Computed values

When a Ga atom (bonded to 4 O; 2.14 Å from the defect) at an O vacancy (charge 0; the missing O was bonded to 2 Ga and 1 Zn; nearest metals Ga at 1.4 Å, Zn at 1.8 Å, Ga at 2.1 Å, Ga at 3.3 Å and Zn at 3.3 Å) in amorphous gallium-zinc oxide (1:1 Ga:Zn) is calculated with LAK on r²SCAN geometries (remark: such values missed their lab check; a learned potential made the glass), the ⁷¹Ga quadrupole coupling constant (C_Q) is 21.9 MHz.
When tetragonal (P42/nmc) ZrO2 with Gd on 6.25% of the cation sites, Si on 3.12% of the cation sites and compensating vacancies on 1.56% of the O sites (stress-free, one quasi-random Zr29Gd2SiO63 cell) is calculated with PBEsol (remark: not checked against measurements), the pseudocubic short-axis length is 5.092 Å, the intermediate edge length of the pseudocubic cell is 5.092 Å and the pseudocubic long-axis length is 5.151 Å.
We ran r2SCAN on a Ni dopant on an In site (Ni(In)) in bixbyite diindium trioxide in #206 (most stable geometry for each charge state) (remark: not checked against measurements) and found that its relaxation volume for q = +1, E_F at the VBM is -12.1 Å3, its relaxation volume ΔV_rel of the +1 charge state, Fermi energy at the conduction band edge is -6.7 Å3, its dE_f/dε_∥ ((001) biaxial strain, tension positive, charge state +1, E_F = E_VBM) is 128 meV/%, its minimum ∂E_form/∂ε over orientations, uniaxial tension along [110] with lateral relaxation, charge state +1, Fermi level at E_v is 29 meV/% and its upper limit over orientations of the formation energy vs. tensile strain slope, uniaxial stress along [110], charge +1, Fermi energy at the valence band edge is 58 meV/%.
When an In atom (neighbours O at 2.07, 2.16, 2.19, 2.21 and 2.24 Å; nearest metal Zn at 2.93 Å; 2.05 Å from the defect) at an O vacancy (charge +1; the missing O was bonded to 1 In and 3 Zn; nearest metals Zn at 1.6 Å, In at 2.1 Å, Zn at 2.1 Å, Zn at 2.5 Å and Zn at 3.1 Å) in amorphous indium-zinc oxide (1:3 In:Zn) is calculated with r2SCAN (remark: a learned potential made the glass; it may ionize in a larger cell; this form is never the stable one in HSE06), the site-projected s spin magnetisation (PAW sphere) is 0.009 electrons, the atomic p spin population (PAW sphere) is 0.002 electrons and the d spin density integrated over the atom's PAW sphere is 0.002 electrons.
We ran transition-state theory on HSE06-D3(BJ)//r²SCAN+rVV10 on tetraisopropoxohafnium adsorbed on a full inhibitor layer of acetylacetone (enol) (bound by Hacac + NH2* → C5H7O2* + NH3; 3.4 per nm²), less one molecule per cell, on amorphous Si3N4 surface with 4.3 NH2 nm⁻² and 4.3 NH nm⁻² (1.16 nm² surface unit cell, gas-phase pressure of 10 Pa) (remark: not checked against measurements; crowded by its periodic images; one patch of a glass that a learned potential made; the slab has a lower form; with estimated vibrations) and found that its log10(θ) at adsorption-desorption equilibrium for the intact molecule, 250 °C, reactions ignored is -7.3.
We ran r2SCAN on an O atom (bonded to 2 In, 1 Ga and 1 Zn; 2.40 Å from the defect) at an O vacancy (charge +2; the missing O was bonded to 2 In, 1 Ga and 1 Zn; nearest metals Ga at 2.2 Å, Zn at 2.4 Å, In at 2.4 Å, In at 3.0 Å and Zn at 3.4 Å) in amorphous InGaZnO4 (a-InGaZnO4) (remark: such values missed their lab check; a learned potential made the glass) and found that its electric quadrupole coupling constant C_Q of the O-17 nucleus is 4.48 MHz and its quadrupolar asymmetry parameter η_Q is 0.74.
When an In atom (bonded to 5 O at 2.01 to 2.23 Å) in a-InGaZnO (In:Ga:Zn = 4:2:3) (quenched, defect-free, sample ID 4) is calculated with r²SCAN with semicore states (remark: such values missed their lab check, which had only other elements; a learned potential made the glass), the ¹¹⁵In C_Q is -247 MHz.
We ran r²SCAN+rVV10 on TiO2 (rutile phase, 16-f.u. supercell, 1 Ti replaced with Hf) (stress-free, space group Fmmm, the ideal rutile cell's axes a ≤ b) (remark: not checked against measurements) and found that its a-axis lattice constant is 4.599 Å, its b-axis length is 4.599 Å, its length of lattice vector c is 2.969 Å, its volume per f.u. is 31.39 Å3 and its max(abs(α − 90°), abs(β − 90°), abs(γ − 90°)) is 0.1 °.
We ran r²SCAN on rescaled PBEsol geometries on a free-standing 1.73 nm thick (100) film of Co in Fm-3m (10 atomic layers) and found that its maximum magnetic moment per atomic site is 1.98 Bohr magnetons, its minimum local magnetic moment (negative if antiparallel to the largest) is 1.84 Bohr magnetons and its net magnetic moment per 10-atom cell (sum of atomic moments) is 18.94 Bohr magnetons.
When zincblende Al0.67Sc0.33N with 4.17% of the cations replaced by Ca and 4.17% of the anions by O (cell and ions relaxed to zero stress, single Al30Sc16Ca2N46O2 SQS cell) is calculated with r²SCAN+rVV10, the effective coordination number of aluminum is 4.0, the mean bond distance of Al to its bonded neighbours is 1.912 Å, the effective coordination number of scandium is 4.0, the mean bond distance of Sc to its bonded neighbours is 2.072 Å, the effective coordination number of calcium is 4.0 and the mean bond distance of Ca to its bonded neighbours is 2.232 Å.
When one triplet O2 molecule in amorphous HfSiO4 (at one cell's lowest site, centred 3.1 Å from the nearest atom of the undisturbed glass, closest contact O to Hf 2.78 Å) is calculated with r²SCAN+rVV10 (remark: not checked against measurements; a learned potential made the glass; bonds of the glass change; the search can miss sites where the gas takes an electron or reacts), the gas insertion energy E_ins (w.r.t. the free gas, negative for binding) is -0.41 eV and the zero-point correction to the dissolution energy is 0.02 eV.
When an O atom (of a hydroxyl; neighbours Zn at 1.94 Å (which has 4 O), Zn at 1.98 Å (4 O), Zn at 2.16 Å (4 O); H at 0.998 Å; 1.0 Å from the defect) at interstitial H (charge +1; as a hydroxyl; nearest metals Zn at 2.2 Å, Zn at 2.4 Å, Ga at 2.4 Å, Zn at 2.5 Å and Zn at 2.5 Å) in a-InGaZnO (In:Ga:Zn = 1:3:2) is calculated with r²SCAN ΔSCF (remark: a learned potential made the glass; without the cell's charged background, about 0.2 eV higher per unit of positive charge), the O 1s core-level shift (CLS) from the mean O binding energy in the pristine film is 1.08 eV.
We ran RPBE on rescaled r²SCAN geometries on a free-standing 1.16 nm thick (100) film of TaP in I41md (7 atomic layers, 300 K, current along [010]) (remark: not checked against measurements) and found that its ballistic conductance per width G/W at -0.2 eV relative to the Fermi level is 4.40 G₀/nm, its ballistic conductance per width G/W at -0.1 eV relative to the Fermi level is 4.41 G₀/nm, its ballistic conductance per width G/W at +0.1 eV relative to the Fermi level is 3.31 G₀/nm and its ballistic conductance per width G/W at +0.2 eV relative to the Fermi level is 3.38 G₀/nm.
We ran transition-state theory on PBE0-D3(BJ) with Lindemann falloff on the gas-phase reaction Zr(N(CH3)2)3Cp → ZrH(N(CH3)2)2Cp + CH3NCH2 (remark: the same calculation in ωB97M-V missed its lab check on main-group rates) and found that its lg(k/s⁻¹) at 300 °C in 100 Pa of N2 is -5.1.
We ran HSE06 + one-dimensional multiphonon theory on a K interstitial (K(i)) in quartz (silicon(IV) oxide) in #154 (spin state with total moment 1 μB for defect charge 0 and 0 μB for defect charge -1, metastable form of the defect at charge 0) (remark: one charge is never the lowest (negative U); from an extrapolated curve; other routes probably dominate; such values missed their lab check badly, and real capture can be far faster) and found that its hole capture cross section by direct multiphonon emission at 300 K for the defect in charge state -1 is 3.3e-24 cm², its hole capture cross section by direct multiphonon emission at 450 K for the defect in charge state -1 is 3.8e-23 cm², its hole trapping coefficient at 300 K via direct multiphonon emission, trap charge state -1 prior to capture is 1.9e-17 cm³/s and its E_a(σ_p) near 300 K, q = -1 before capture is 0.13 eV.
We ran PBEsol on rescaled r²SCAN geometries on a self-supporting film (orientation (111), thickness 1.84 nm) of cobalt disilicide (CoSi2) in #225 (18 atomic layers thick, terminated on each side by Si 0.77 Å above the next Co plane before relaxation, current in the [1-21] direction at 300 K) (remark: not checked against measurements) and found that its width-normalised Sharvin conductance G_Sh/W is 19.3 G₀/nm, its area-normalized ballistic conductance is 0.811 ×10¹⁵ S/m², its ballistic G/A as a fraction of the bulk value is 0.990 and its σ/σ_bulk (same constant τ) is 0.752.
When an O atom (bonded to 1 Ti at 1.87 Å and 2 Zr at 2.14 to 2.25 Å; 2.0 Å into the amorphous ZrO2 from the electrode's outer plane) in a stack of TiN(001)–amorphous ZrO2–TiN(001) junction with O added at an areal density of 5.2 nm⁻² is calculated with r²SCAN ΔSCF (remark: atoms' shifts narrowly missed their lab check; one small model of the interface; the shift's zero is unsure by a few tenths of an eV), the O 1s core-level shift with respect to the mean binding energy in a-ZrO2 3–5.5 Å from the metal is 0.10 eV.
We ran RPBE//r²SCAN+rVV10 on the etch step (*Si)Ge(OH)3 + HF(g) + H2O(g) → *SiH + GeF(OH)3(g) + H2O(g) (HF breaking the last Ge-Si back bond, with H2O as the proton's relay) on Si(111) with one H bonded to every outermost Si atom (periodic surface cell, 1.15 nm² in area) (remark: not checked against measurements) and found that its coadsorption energy of the two molecules before reaction (negative = bound) is -0.64 eV, its E_rxn, isolated reactants to isolated products is -0.36 eV, its reaction energy from the separated reactants to the adsorbed products, before desorption is -0.41 eV and its co-desorption energy of the two gaseous products is 0.05 eV.
When Zr solute at the Σ9(221)[1-10] STGB in bcc Mo (solute replacing Mo at 2.3 Å from the GB plane, coverage of 1 atom per 0.89 nm²) is calculated with r2SCAN (remark: this method missed its lab check), the impurity segregation energy with respect to the substitutional position in bulk Mo (negative = attractive) is -0.28 eV.
When a H dopant on an O site (H(O)) in dizinc stannate (Zn2SnO4) in #91 (at the 8d position with 3 Zn and 1 Sn nearest neighbors at 2.04 Å on average, optimal growth conditions for incorporation, μ_H = -0.71 eV and μ_O = -2.81 eV relative to the elemental phases) is calculated with r²SCAN with HSE06 band edges (remark: not checked against measurements), the ΔE_f(q = +1) with the Fermi energy at the VBM is -1.11 eV and the defect formation enthalpy with the Fermi energy at midgap is 0.53 eV.
We ran HSE06 + Boltzmann transport with a constant mean free path on MoNi3 in Pmmn (r2SCAN structure, axes a < c < b) (remark: the same calculation in r2SCAN missed its lab check; a component's sign depends on the scattering that is assumed; so anisotropic that a polycrystal's value can lie far from the mean) and found that its low-field ordinary Hall constant at 295 K for a field applied along the a direction (positive if hole-like) is 0.305 ×10⁻¹⁰ m³/C, its ordinary R_H (B ∥ b, B → 0, 295 K) is 1.21 ×10⁻¹⁰ m³/C, its normal Hall coefficient at 295 K in a weak magnetic field parallel to c (negative for n-type conduction) is -0.008 ×10⁻¹⁰ m³/C and its direction-averaged initial slope dρ_H/dB of the ordinary Hall resistivity at 295 K (negative if electron-like) is 0.503 ×10⁻¹⁰ m³/C.
When the gas-phase dissociative ionization e⁻ + VO(OiPr)3 → V(OiPr)3⁺ + O + 2 e⁻ is calculated with PBE0-D3(BJ)//ωB97X-D3(BJ) (remark: not checked against measurements), the thermochemical reaction threshold ΔE(0 K) is 12.20 eV.
When the gas-phase reaction InBr3 → InBr2 + Br is calculated with r²SCAN-D4//PBE0-D3(BJ) (remark: not checked against measurements), the bond dissociation enthalpy at 298 K is 302.1 kJ mol⁻¹.
When AlH(CH3)F adsorbed on the Al-terminated Al3Ta(110) surface is calculated with rev-vdW-DF2, the r(Al–F) within the adsorbate is 1.87 Å and the r(Al–H) within the adsorbate is 1.81 Å.
When the reaction H* + H* → H2(g) (recombinative desorption) at the two atoms of one dimer (Si-H and Si-H) on otherwise clean silicon(001)-2×1 with one tin atom in the nearest like top site not bonded to the site (slab model with a 2.36 nm² lateral cell) is calculated with RPBE//r²SCAN+rVV10 (remark: r2SCAN+rVV10 missed its lab check on barriers), the forward activation energy is 2.31 eV and the reverse barrier from the adsorbed products is 0.68 eV.
When the (7 -1 1)-oriented surface of copper (Cu) in #225 (non-reconstructed, misoriented from the (100) plane) is calculated with RPBE on rescaled PBEsol geometries (remark: not checked against measurements), the surface energy per unit area is 1.28 J m-2.
When BaMg4Ge3 in #123 (r2SCAN-relaxed structure) is calculated with LAK (remark: its Fermi surface is small, so slight doping could change this greatly), the average Fermi velocity is 3.12 ×10⁵ m/s.
We ran rev-vdW-DF2 on MeCpH adsorbed on Rh(111) (MeCpH: 1-methylcyclopentadiene) and found that its change in zero-point vibrational energy (ZPVE) upon adsorption is -0.01 eV, its sum of net atomic Bader charges over the adsorbate is -0.11 e, its adsorption-induced work function change at a coverage of one adsorbate per 1.01 nm² is -1.00 eV and its largest harmonic frequency of the adsorbed species is 3018 1/cm.
When one fluorine atom incorporated on the aluminum sublattice of IrAl at 2.2 Å below the Al/Ir-terminated (110) face is calculated with BEEF-vdW on rescaled rev-vdW-DF2 geometries (remark: the same calculation in rev-vdW-DF2 missed its lab check on pure metals; metastable, as the impurity lies over 1 eV lower away from the site), the F_Al defect formation energy with chemical potentials fixed by gas-phase HF minus ½ H2 for F and the elemental solid for Al is 5.83 eV and the E_segr from a like site at 4.4 Å depth to this site (negative if exothermic) is 0.16 eV.
We ran r²SCAN+rVV10 on the reaction Si-F + H2O → Si-OH + HF of one molecule with one Si-F bond in F-doped silicon oxide (SiOF) with 7 at.% F (amorphous Si36F8O68 model) (via the lowest-energy TS located among the bonds studied) (remark: barely checked against measurements; the glass is a bond-switching model; probably about 0.2 eV too low, to judge by coupled cluster on molecules) and found that its activation energy E_a from the lowest-energy pre-reaction state at the bond is 0.38 eV.
We ran r²SCAN+rVV10 on a 3-layer stack of α-In2Se3 (fourfold side down) in AbBcA BaAcB AbBcA stacking (bottom-up stacking notation, uppercase anions) (remark: not checked against measurements; rough, as the gap is nearly or fully closed) and found that its VBM energy at 0.30 of the Γ→M path referenced to the vacuum level above is -6.708 eV, its layer 1 character of the valence-band maximum (bottom layer = 1) is 0.00 %, its layer 2 character of the valence-band maximum (bottom layer = 1) is 0.00 %, its layer 3 character of the valence-band maximum (bottom layer = 1) is 100 %, its conduction band minimum at Γ relative to the top vacuum level is -6.782 eV and its fraction of the CBM probability density in layer 1 from the bottom is 0.00 %.
We ran r2SCAN on Ti on one Al site paired with F displaced from the center of a second, vacant Al site in aluminium (Al) in #225 (supercell of 108 sites, pair distance 4.97 Å, ideal sites 3.99 Å apart, no shared host neighbours, F with 3 neighbouring Al) and found that its change in relaxation volume upon pair formation is 0.2 Å3, its maximum host-atom displacement is 0.18 Å, its Bader charge on Ti is 0.91 e, its shortest Ti-Al interatomic distance is 2.78 Å, its Ti off-site displacement is 0.04 Å and its Bader charge on F is -1.05 e.